Calculated properties

Compound & Space group & Functional & Result \\
\hline
NbNiPd₂ & Pmmn, No. 59 & r2SCAN & Nb 4d contribution to N(E_F) in states per eV per Nb atom 0.83; Ni 3d contribution to N(E_F) in states per eV per Ni atom 0.54; Pd 4d contribution to N(E_F) in states per eV per Pd atom 0.21 \\
CsF5 & P63/mmc & r2SCAN & c-axis electron effective mass 1.5 m0 \\
Y6GeSi2S3 & C2/m & r2SCAN & shear modulus G 47.0 GPa; Young modulus 116 GPa; Poisson's ratio 0.24; density ρ 4.47 g/cm3; bulk modulus of elasticity 74.7 GPa; universal anisotropy index (5G_V/G_R + K_V/K_R − 6) 0.67 \\
BCa₂ClO₃ & P2₁/c, No. 14 & r2SCAN & average QTAIM atomic volume of Ca 12.3 Å³; average QTAIM atomic volume of B 1.6 Å³; average QTAIM atomic volume of O 16.1 Å³; average QTAIM atomic volume of Cl 29.5 Å³ \\